First-principles data

r2SCAN+rVV10//rev-vdW-DF2 gives the reaction Al(N(CH3)2)2(iPr-amd)* → Al(N(CH3)2)(iPr-amd)* + N(CH3)2* on Al-terminated Ni2Al3(10-11) (iPr-amd: N,N'-diisopropylacetamidinate) (remark: this method puts whole depositions too far uphill) a reaction energy (each species adsorbed separately) of -0.66 eV.
r2SCAN+rVV10 predicts that the reaction Hf-O + HBr → Hf-Br + H-O of one molecule with one Hf-O bond in amorphous HfSiO4 (at one 1.95 Å bond picked for a low product, with the attacked Hf bonded to 6 O, and the leaving O to 2 Hf at an angle of 107° to the bond) (remark: this method missed its lab check on reaction energies; a learned potential made the glass; other bonds change too; the search is unsure in glasses with a metal; the molecule splits at another bond first; the attacked bond doesn't fully break) has a free energy of reaction (each gas at 1 bar, 25 °C) of -0.80 eV, a free energy of reaction (each gas at 1 bar, 400 °C) of -0.25 eV and a free energy of reaction (each gas at 1 bar, 900 °C) of 0.46 eV.
harmonic transition-state theory on optB88-vdW//rev-vdW-DF2 gives the reaction NiCl2* → NiCl* + Cl* on Ni-terminated δ-Ni2Si(100) (axes b < a < c) precovered with 5.7 Cl per nm² (slab cell with a surface area of 1.05 nm²) (remark: the same calculation in rev-vdW-DF2 missed its lab check on clean surfaces' barriers; an adsorbed state may be short-lived; the saddle has no imaginary mode on a rigid slab) a log10 of the backward rate constant in s⁻¹ (300 °C, per site at unit coverages) of 5.5.
r2SCAN ΔSCF on r2SCAN+rVV10 geometries gives a C atom (bonded to H, O and 2 C) of intact adsorbed iPrOH on bixbyite In2O3 exposing an adsorbate-free (111) plane (adsorption density 0.56 nm⁻²) a core-level C 1s binding energy (from the vacuum level of the adsorbate-free surface, calibrated to one measured line) of 292.08 eV.
HSE06 on r2SCAN geometries gives an O atom (bonded to 2 In and 2 Zn; to 2 In and 1 Zn without the defect; 3.48 Å from the defect) at interstitial H (charge -1; as a hydroxyl; nearest metals Zn at 2.5 Å, In at 2.5 Å, Zn at 2.5 Å, In at 2.9 Å and Zn at 3.1 Å) in In-Zn-O in the amorphous phase (In:Zn at. ratio 2:1) (remark: such values missed their lab check; a learned potential made the glass; it may ionize in a larger cell; metals trap two of the electrons, and in HSE06 such forms are almost never as stable as charge +1) a quadrupole coupling C_Q of ¹⁷O of -4.59 MHz.
DFT (r2SCAN) predicts that Li on Mg's site next to Sc on Mg's site in MgO (Fm-3m) (in its lowest form at each charge) (remark: not checked against measurements) has a lowest principal value of the elastic dipole (positive if it expands the crystal) (charge 0) of 2.8 eV, a middle principal value of the elastic dipole (positive if it expands the crystal) (charge 0) of 3.2 eV and a highest principal value of the elastic dipole (positive if it expands the crystal) (charge 0) of 3.5 eV.
hybrid DFT (HSE06) gives Si on B's site next to a vacancy of N in BN (F-43m) (charge 0, spin 1, about C3v symmetry, nucleus: N with 4 B at 1.56 to 1.58 Å, 3.39 Å from the atom with the most spin, mean of 3 alike) (remark: the sign means little, as η is near 1) a quadrupole coupling eQVzz/h of ¹⁴N of 0.29 MHz and a field-gradient asymmetry η of 0.95.
hybrid DFT (HSE06) predicts that a P interstitial defect (P_i) in Bi3SbTe6 (R-3m, no. 166) (ordered alloy) (remark: a lower state may be missing; this method missed its lab check) has a highest stable charge of 3 e and a lowest stable charge of -1 e.
DD-PBE0 on HSE06 geometries predicts that Al-site Mo (MoAl) in w-AlN (charge +2, spin 1/2, about Cs symmetry, nucleus: Al with 4 N at 1.86 to 1.94 Å, 3.21 Å from the atom with the most spin, mean of 2 alike) has a quadrupole coupling eQVzz/h of ²⁷Al of 6.97 MHz and a net spin on the atom (in its Voronoi cell) of 0.008 electrons.
rev-vdW-DF2 gives the reaction Si3H8* → SiH3SiHSiH3* + H* on Si-terminated CoSi2(111) precovered with 2.7 Me-amd per nm² (1.49 nm² cell, Me-amd: N,N'-dimethylacetamidinate) (remark: this method missed its lab check on clean surfaces' barriers; the layer rearranges into a lower form than its reference; the layer has a lower arrangement that the search missed; the surface itself rearranges; the layer rearranges into a higher form than its reference, and a lower one may exist) a reverse activation barrier from the separately adsorbed products of 1.07 eV.
optB86b-vdW on r2SCAN geometries predicts that vacancy-mediated migration of In in AlRh (Pm-3m, no. 221) (substituting for Rh, as a complex with a vacant Rh site) (remark: not checked against measurements; may not be converged with the cell's size) has a solute-vacancy binding energy (positive if they attract) of 0.27 eV.
r2SCAN+rVV10 predicts that one HCl molecule on free-standing monolayer 1H-MoS2 with a vacancy of one Mo and all its six S neighbours (in a dissociated chemisorbed configuration) (remark: one such state, which may not be the lowest) has a largest displacement of an atom of the sheet of 0.24 Å, a net spin moment of 2 μB, a size of the largest atomic moment that opposes the main one (in its PAW sphere) of 0.21 μB and a size of the largest atomic moment (in its PAW sphere) of 0.56 μB.
r2SCAN+rVV10//rev-vdW-DF2 predicts that an adlayer of C2H5 on Al-terminated D023-ZrAl3(110) (1.47 nm² cell) (remark: not checked against measurements; the surface itself rearranges; may be far too high, as forms that rebuild the surface were set aside) has a mean formation energy per adsorbate (7.5 per nm², against CH4(g) and H2(g)) of 1.45 eV.
DLPNO-CCSD(T)/CBS//B3LYP-D4 plus ωB97M-V/SMD solvation predicts that Si-Si scission by OH⁻(aq) (Si model cluster: SiF3-SiH2F) (with 3 extra explicit water molecules and 1 M etchant, via an associative route) (remark: this method missed its lab check) has a Gibbs energy barrier at 25 °C (largest rise from the reactants or any minimum reached first) of 82.4 kJ/mol and a log10 of the Eyring rate per bond in s⁻¹ (25 °C, 1 mol/L of etchant) of -1.6.
rev-vdW-DF2 on r2SCAN+rVV10 geometries gives one N2 molecule in MgSiO3 in the amorphous state (most stable site in a single supercell, center 2.36 Å from the nearest unperturbed host atom, shortest guest–host distance d(N–Mg) = 2.30 Å) (remark: not checked against measurements; a learned potential made the glass) a solution energy (from the free gas, negative if bound) of 0.58 eV.
B2GP-PLYP-D3(BJ)//ωB97X-D3(BJ) gives the gas-phase ion-pair formation e⁻ + Ge(hmds)2 → Ge(hmds)⁺ + hmds⁻ + e⁻ (hmds: bis(trimethylsilyl)amido) (remark: not checked against measurements) a thermochemical threshold energy at 0 K of 6.73 eV.
r2SCAN molecular dynamics predicts that one impact of a neutral 25 eV H atom on monolayer of WSe2 (incident along the normal, on a line that passes 0.51 Å from Se at the top and 1.48 Å from W 1.7 Å below the top, slab at 0 K, depths below the host's highest atom, negative above it) (remark: the pseudopotentials make the closest collision's repulsion too low; one trajectory, not a mean) has a kinetic energy of the projectile (at 6.2 fs) of 23.81 eV, a kinetic energy of the projectile (at 7.4 fs) of 5.48 eV, a kinetic energy of the projectile (at 7.7 fs) of 0.91 eV, a kinetic energy of the projectile (at 8.9 fs) of 22.29 eV, a kinetic energy of the projectile (at 10.8 fs) of 23.34 eV and a kinetic energy of the projectile (at 13.6 fs) of 23.37 eV.
DFT (r2SCAN) predicts that an In atom (bonded to 6 O; to 5 O without the defect; 3.31 Å from the defect) at an O vacancy with one H 3.4 Å away (charge -1; as H on metal; the missing O was bonded to 2 In, 1 Ga and 1 Zn; the metals nearest to the vacant site are In at 1.9 Å, In at 1.9 Å, In at 2.5 Å, Zn at 2.5 Å and Ga at 3.3 Å) in amorphous In-Ga-Zn oxide (In:Ga:Zn = 3:1:1) (remark: not checked against measurements; a learned potential made the glass; metals trap two of the electrons, and in HSE06 such forms are almost never as stable as charge +1; without the cell's charged background, about 0.2 eV higher per unit of positive charge; with the core hole its sign may differ) has an initial-state In 1s binding-energy shift (relative to its element's mean in the defect-free film) of -0.11 eV and an initial-state In 1s binding-energy shift (relative to the same atom without the defect) of -0.05 eV.
hybrid DFT (HSE06) gives interstitial H near the interface of Si2N2O on Si(001) (1.3 Å into the Si from interface 2, bonded to 2 Si at charge +1, bonded to 1 Si at charge -1) (remark: one site in one model; this method missed its lab check; includes rebonding) a vertical level above valence band of Si (charge -1 to 0) of 0.63 eV, a relaxation energy after the vertical transition (charge -1 to 0) of 0.33 eV and a mass-weighted displacement ΔQ between the charge states (0/-1) of 4.9 amu^½ Å.
optB88-vdW//rev-vdW-DF2 gives Ru(cyclo[CH2CHCHCHCHCH])(CO)3 adsorbed on Ru(10-15) precovered with 5.9 CO per nm² (slab cell with a surface area of 1.69 nm²) (remark: the same calculation in rev-vdW-DF2 missed its lab check on clean surfaces; an adsorbate's ring lies on the surface, and has nearly left its metal; an adsorbed state may be short-lived) a formation energy (against Ru(s), CH4(g), H2O(g) and H2(g)) of 7.64 eV and a change in adsorption energy from the clean surface (positive if weaker) of 0.32 eV.
DFT (r2SCAN) predicts that a regular O atom (as a self-trapping site) near the interface of amorphous Al2O3 on amorphous InGa3Zn2O8 (3.8 Å into the amorphous Al2O3 from interface 2, at a site bonded to 2 Al, Fermi level at the VBM of amorphous InGa3Zn2O8) (remark: one site in one model; not checked against measurements) has a formation energy from the neutral site as built (charge +1) of -0.11 eV and a formation energy from the neutral site as built (charge 0) of 0.00 eV.
hybrid DFT (HSE06) predicts that Si-site As complexed with Si-site Mg (AsSi–MgSi) in α-quartz O2Si (P3_221, no. 154) (global-minimum configuration found for each charge state) (remark: the supercell may bias an open shell's anisotropy; not checked against measurements) has a slope of the formation energy with tensile biaxial strain in the (001) plane (charge 0) of -112 meV/%, a slope of the formation energy with tensile strain under uniaxial stress along [100] (charge 0, minimum over orientations) of -99 meV/% and a slope of the formation energy with tensile strain under uniaxial stress along [100] (charge 0, maximum over orientations) of 11 meV/%.
optB86b-vdW on r2SCAN geometries predicts that vacancy-mediated migration of Li in CTa2 (P-3m1, no. 164) (Ta sublattice, paired with V_Ta, rich limits at the elemental references or the onset of spontaneous vacancy formation, other compounds not considered) (remark: the same calculation in r2SCAN missed its lab check; diffusion in real samples may be far faster) has an activation energy of diffusion with equilibrium vacancies (Ta-rich) of 7.95 eV and an activation energy of diffusion with equilibrium vacancies (C-rich) of 6.96 eV.
rev-vdW-DF2 gives the band of the rock of CH3 bonded to Si (mixed with the wag of SiH2 bonded to C and Ge; 2 modes per cell) at the reacting site after the step SiH3CH3(g) → SiH2CH3* + H* (at two bonded surface atoms (bare Ge and bare Ge)) on Si(110) surface with all other sites capped by H (1.3 nm² per periodic cell) (remark: not checked against measurements; the product may have lower forms) an infrared intensity (per cell, field normal to the surface) of 100 km/mol.